Computed values

Within r²SCAN, a freestanding sheet of S1 Se1 W1 (two layers, turned 180°, Se over W) (remark: doubtful) is found to have an ionization energy of 5.8 eV.
Within DFT-LDA, a freestanding sheet of Mo1 Te2 (two layers, parallel, Te over a hollow) (remark: doubtful) is found to have an ionization energy of 4.9 eV.
Within HSE, a freestanding sheet of Pt1 S1 Se1 (two layers, turned 180°, Se over Se) (remark: doubtful) is found to have an ionization energy of 6.4 eV.
Within PBE+D3(BJ), a freestanding sheet of Mo1 Se2 (two layers, turned 180°, Se over Se) is found to have an ionization energy of 5.3 eV.
Within PBE+D3(BJ), a freestanding sheet of Ga1 In1 S1 Se1 (two layers, turned 180°, Se over S) (remark: doubtful) is found to have an ionization energy of 5.8 eV.
Within r2SCAN+D3(BJ), a freestanding sheet of Ga2 S1 Se1 (two layers, turned 180°, S over Ga) (remark: doubtful) is found to have an ionization energy of 5.8 eV.
Within HSE, a freestanding sheet of In1 Se1 (two layers, turned 180°, Se over In) is found to have an ionization energy of 6.1 eV.
A freestanding sheet of S1 Te1 W1 (two layers, turned 180°, S over Te) was studied in r²SCAN (remark: doubtful), where its ionization energy equals 3.1 eV.
A freestanding sheet of Se2 W1 (two layers, turned 180°, Se over a hollow) was studied in rev-vdW-DF2, where its ionization energy equals 5.3 eV.
Within PBE+D3(BJ), a freestanding sheet of Bi1 Sb1 Te3 (two layers, parallel, Te over Te) is found to have an ionization energy of 4.9 eV.
A sheet of MoSSe was studied in vdW-DF-C09 (remark: doubtful), where its ionization energy equals 5.4 eV.
A sheet of AsSbSe2Te was studied in PBE+D3(BJ) (remark: doubtful), where its ionization energy equals 5.4 eV.
Within RPBE+D3, a sheet of Bi2Te3 (two layers, turned 180°, Te over Te) is found to have an ionization energy of 5.2 eV.
A sheet of Bi2Te2Se was studied in PBE+D3(BJ), where its ionization energy equals 5.3 eV.
A sheet of MoSeTe (two layers, turned 180°, Te over Mo) was studied in PBE+D3(BJ) (remark: doubtful), where its ionization energy equals 5.4 eV.
A sheet of Bi2Te2S (two layers, turned 180°, Te over Te) was studied in r2SCAN+rVV10, where its ionization energy equals 5.5 eV.
A sheet of CdCl2 (two layers, turned 180°, Cl over Cl) was studied in HSE06@PBE, where its ionization energy equals 8.9 eV.
A freestanding sheet of In2 S3 (two layers, turned 180°, S over In) was studied in HSEsol (remark: doubtful), where its ionization energy equals 7.4 eV.
Within PBE0@PBE, a freestanding sheet of Bi1 Sb1 Se2 Te1 (two layers, parallel, Se over Te) is found to have an ionization energy of 5.7 eV.
Within r2SCAN+D3(BJ), a freestanding sheet of Ga1 S1 (two layers, turned 180°, S over Ga) is found to have an ionization energy of 6.2 eV.
A freestanding sheet of Bi1 S1 Sb1 Te2 (two layers, parallel, Te over S) was studied in PBE+D3(BJ) (remark: doubtful), where its ionization energy equals 5.9 eV.
Within DFT-LDA, a freestanding sheet of Mo1 S2 (two layers, turned 180°, S over S) is found to have an ionization energy of 5.7 eV.
Within PBE+D3(BJ), a freestanding sheet of S2 Zr1 is found to have an ionization energy of 6.4 eV.
A freestanding sheet of Bi1 Sb1 Se3 (two layers, turned 180°, Se over Bi) was studied in r²SCAN (remark: doubtful), where its ionization energy equals 5.6 eV.